SrGeSb₂O₈ (C2/m, no. 12) by PBEsol (remark: without LO-TO splitting) → highest-frequency Γ mode without LO–TO splitting 793 1/cm
In4PAs2Sb (P-4m2) by r²SCAN-L → mean atomic volume 29.6 A^3/atom
In₂Ga₂NP₂As (Pmm2, no. 25) by r2SCAN → mean atomic volume 20.7 A^3/atom
KTlIn₂Cl₄ (P2/m, no. 10), same cell size and shape as RbTlIn₂Cl₄ by r2SCAN (remark: without LO-TO splitting) → highest-frequency Γ mode without LO–TO splitting 145 1/cm
Ca₂HfZrSbP₃ (Pm, no. 6), +0.5% biaxial strain parallel to (001) by HSE06 → density of states within about 0.2 eV of the Fermi energy 0.102 states/eV per atom, energy relative to the unstrained structure 0.523 meV/atom, average in-plane stress (tensile positive) 0.710 GPa
ZrVW2 (P4/mmm) by r2SCAN → density of states within about 0.2 eV of the Fermi energy 1.155 states/eV per atom, Fermi-surface average of v_F 4.290 10⁵ m/s, unscreened plasma energy averaged over polarisation directions 6.733 eV, ω_p (basal plane) 7.273 eV, c-axis Drude plasma frequency 5.498 eV, directionally averaged resistivity–mean free path product 5.941 10⁻¹⁶ Ω m²
Mg2SiTeSe3 (Cm) by HLE16 → mean electronic dielectric constant ε_∞ 4.212, mean long-wavelength refractive index 2.052
Co₂PtNi (I4/mmm, no. 139) by HSE06 → theoretical band gap 0.00 eV
SrZrSi₂O₇ (C2, no. 5), +1% biaxial strain parallel to (001) by r2SCAN → energy relative to the unstrained structure 1.673 meV/atom, average in-plane stress (tensile positive) 2.079 GPa
HgCuSe₂ (P3m1, no. 156) by HSE06 → heat of formation -0.13 eV atom⁻¹
MoPd₄ (R-3m, no. 166), -1.5% biaxial strain parallel to (0001) by r2SCAN → mean atomic volume 14.7 A^3/atom
Ca₂O₅I (C2, no. 5) by r2SCAN (remark: doubtful: two programs disagree under PBEsol) → average nearest-neighbour interatomic distance 1.999 Å, length of lattice vector a 10.50 Å, b-axis length 4.557 Å, cell length c 6.540 Å
Ba₄SrAu₂S₇O (Cm, no. 8) by LDA (remark: doubtful: it includes the strain energy of another functional's geometry) → heat of formation -1.58 eV atom⁻¹
Rb2BiOF5 (I4mm) by PBE0 → theoretical smallest valence-to-conduction band gap at the same k-point 4.707 eV
K₂CdSiS₄ (I-42m, no. 121) by PBEsol → conduction-band effective mass 0.33 m0
Li4S3OH4 (Pm) by HSE06 → theoretical band gap 4.30 eV
Hf₂WSi₆ (C222, no. 21) by rMS-RPBEl → heat of formation -0.40 eV atom⁻¹
Al2SiS (I-42d) by revTPSS → theoretical band gap 1.14 eV
InAl₂NP₂ (Imm2, no. 44) by r²SCAN+rVV10 (remark: doubtful) → direction-averaged hole mass m_h (harmonic mean) 0.327 m0
RbInO₂ (R3m, no. 160) by HSE06 → theoretical smallest valence-to-conduction band gap at the same k-point 3.778 eV
MgZnHg₂S₄ (I-42m, no. 121) by HISS → Debye temperature Θ_D from the average sound velocity 238.8 K
Zn₂SSe (I-42d, no. 122) by r2SCAN → lowest optical phonon frequency at Γ (imaginary shown as negative) 79.75 1/cm
Sn₂Se (Cmcm, no. 63), at 2 gigapascals by optB86b-vdW → density of states within about 0.2 eV of the Fermi energy 0.089 states/eV per atom
Sr₂IrPdN₂ (Pmmm, no. 47) by optB88-vdW (remark: doubtful: it includes the strain energy of another functional's geometry) → heat of formation -0.73 eV atom⁻¹